Simulation summary

crystal & space group & system & expt. & theory & remark & result \\
\hline
SeZr & Fm-3m, no. 225 & on the lattice of TbSe & - & TPSS & - & near-Fermi-level density of states (DOS, window half-width ≈ 0.2 eV) 1.036 states/eV per atom; avg. Fermi velocity v$_{F}$ 5.412 10⁵ m/s \\
defect chalcopyrite HgGa2Se4 & I-4 & +1.5% uniaxial strain along [001] & unstrained HgGa2Se4 (thiogallate, I-4): smallest direct gap 1.95 eV (300 K, optical) & HSE06@PBE & - & calculated E$_{g}$^dir 1.785 eV \\
BC8 Sn & - & - & Sn (β (white), I41/amd): density 7290 kg/m³ (293 K) & PBEsol & - & crystallographic density D$_{x}$ 6.278 g/cm3; average nearest-neighbour interatomic distance 2.849 Å; a 7.950 Å; minimum nearest-neighbour distance for Sn 2.849 Å \\
CuO$_{4}$S & F-43m, no. 216 & at 1.5 GPa & CuO4S (chalcocyanite, Pnma) at ambient pressure: density 3.89 g/cm³ (calculated from the cell, X-ray cell) & r2SCAN & - & a 7.741 Å; crystallographic density D$_{x}$ 2.285 g/cm3; average nearest-neighbour interatomic distance 1.531 Å; average distance from the Cu site to its 4 nearest neighbors 1.893 Å \\
cubic BaO$_{3}$Sn & Pm-3m, no. 221 & - & band gap 3.0 eV (cubic perovskite, indirect, approximate) & HSE06@PBE & - & calculated bandgap energy 2.51 eV \\
O$_{6}$SnSr$_{2}$Zr & I4/m, no. 87 & - & - & PBE & doubtful & hole conductivity effective mass (directional harmonic mean) 2.356 mₑ \\
w-BN & - & - & - & PET-MAD-S 1.6 (machine-learned potential) & doubtful: it includes the strain energy of another functional's geometry & energy difference ΔE with respect to the P63/mmc phase 65.70 meV per atom \\
NiPdSi$_{2}$ & P2$_{1}$/m, no. 11 & +0.5% biaxial strain in the (001) plane & - & PBEsol & - & d$_{max}$ from Pd to its first coordination shell 2.827 Å; strain along the (001) plane normal -0.611 % \\